PBEsol run on iridium monosilicide(0 0 1) surface in P213, no. 198, film thickness 7.1 Å finished: mean distance to the nearest neighbour = 2.418 Å, distance between the film's outermost nuclei = 5.338 Å, shortest distance between two atoms = 2.375 Å
MACE-MPA-0+D3(BJ) (machine-learned potential) run on AlGaInAs3 in P3m1, no. 156 finished: elastic constant C44 = 23.16 GPa, Poisson's ratio (Hill average) = 0.321, Vickers hardness (empirical estimate) = 4.145 GPa, longitudinal speed of sound in a polycrystal = 4.606 km/s, transverse speed of sound in a polycrystal = 2.365 km/s, elastic Debye temperature = 271.1 K
PBE run on NiCoSi2, (110) thin film, thickness ≈ 9 Å, indexed as {110} in the underlying tetragonal cell, Cu substituted for the outermost Co finished: mean distance to the nearest neighbour = 2.322 Å, height between the outermost atoms = 7.061 Å, distance from a replaced site to the nearest atom of the rest of the film = 2.337 Å
PBE run on wurtzite CdTe in P63mc, (10-10) surface, 16.2 Å film finished: mean distance to the nearest neighbour = 2.832 Å, distance between the film's outermost nuclei = 14.03 Å, shortest distance between two atoms = 2.747 Å
MACE-MPA-0 (machine-learned potential) run on Sb4Se3Te3 in P-1, no. 2, substitutional Br on the Se site (3-fold site), substitution level 1/9 finished: substitution energy = -0.61 eV
GFN1-xTB (tight binding) run on MoW2NbS8 in P3m1, no. 156 (remark: doubtful: it relaxed to a cell whose proportions differ from the given one's by over 8%) finished: density of states within about 0.4 eV of the Fermi level = 0.261 states/eV per atom
LDA run on gold(1 1 1) surface, film thickness 21.6 Å finished: density of states within about 0.2 eV of the Fermi level = 0.312 states/eV per atom
PBE+D3(BJ) run on InGa3S4 in P3m1, Pb substituting for In, 1 in 4 finished: substitution energy = 1.67 eV
PBEsol run on VO2 in Pnma, (010) surface, 3.8 Å film finished: largest spin moment on one atom = 0.972 μB
HSEsol run on hafnium titanate(0 1 0) surface in P21212, no. 18, film thickness 5.1 Å finished: theoretical smallest direct gap = 4.586 eV
PET-OMat-S (machine-learned potential) run on CuPt-ordered AlInP2, neutral P monovacancy (next to 3 Al and 1 In), 28-atom cell, μ_i = μ_i(pure element) finished: formation energy = 3.28 eV
PBE run on CoIrSi4 in P4/mmm, (101) surface, 6.4 Å film finished: mean distance to the nearest neighbour = 2.311 Å, distance between the film's outermost nuclei = 4.594 Å, shortest distance between two atoms = 2.251 Å
PBE run on Au2LiKS2(0 1 0) surface in Amm2, no. 38, film thickness 11.7 Å (remark: doubtful: the cells may differ in a second way, such as a distortion that only some of them made, so their differences needn't come from the stated change) finished: mean distance to the nearest neighbour = 2.481 Å, distance between the film's outermost nuclei = 9.481 Å, shortest distance between two atoms = 2.324 Å
PBEsol run on CuPt-type GaInP2(11-20) surface, film thickness 4.1 Å finished: ionization potential = 5.58 eV
LAK run on Ge3Si in P3m1, no. 156, neutral Ge monovacancy (site 5 of 6), 32-atom cell, Si-rich growth conditions (remark: doubtful: it includes the strain energy of another functional's geometry) finished: formation energy = 2.89 eV
PBEsol run on FeCoNi2 in Pmmm, (110) surface, 8.0 Å film finished: mean distance to the nearest neighbour = 2.394 Å, distance between the film's outermost nuclei = 6.131 Å, shortest distance between two atoms = 2.384 Å